Simulation summary

compound  symmetry  system  method  remark  result
Al2AsSb  No. 160  -  LDA  -  lattice constant a 4.162 Å; lattice constant c 20.45 Å; density 4.071 g/cm³; mean distance to the nearest neighbour 2.502 Å; mean distance from Al to its 4 nearest neighbours 2.553 Å
ZnCCo3  Pm-3m  -  SevenNet-0 (machine-learned potential)  -  formation energy -0.06 eV/atom
FeCoPtNi  Pmmm  -  GGA-PBE  -  density 12.28 g/cm³; mean distance to the nearest neighbour 2.581 Å; lattice constant a 3.640 Å; lattice constant b 3.659 Å; lattice constant c 3.741 Å; mean distance from Fe to its 12 nearest neighbours 2.602 Å
Ni3Sn2Bi2  No. 8  -  GGA-PBE  -  density of states within about 0.4 eV of the Fermi level 0.471 states/eV per atom
TaNbW2Mo2  No. 38  1 + 1 superlattice  SevenNet-l3i5 (machine-learned potential)  -  shear modulus (Hill average) 57.22 GPa; Young's modulus (Hill average) 159.7 GPa
IrO2  -  2D sheet  MACE-MPA-0 (machine-learned potential)  doubtful: it includes the strain energy of another functional's geometry  formation energy -0.70 eV/atom
NbMoSe2S2  No. 8  1 + 1 superlattice  LDA  doubtful: it includes the strain energy of another functional's geometry  formation energy -0.98 eV/atom
In2Ga2SSe3  P3m1  -  HSE06@PBE  -  theoretical band gap 1.11 eV
Co2Ni2SiGe3  No. 1  2 + 2 superlattice  GGA-PBE  -  density of states within about 0.4 eV of the Fermi level 0.398 states/eV per atom
PdPtGeSi  Pm  2 + 2 superlattice  r²SCAN  -  density of states within about 0.4 eV of the Fermi level 0.245 states/eV per atom
InGaSe2  -  2D sheet  LDA  doubtful  electron affinity 4.55 eV
InGaTe2  -  sheet, two layers, turned 180°, Te over Te  vdW-DF-cx  doubtful  ionization energy 5.04 eV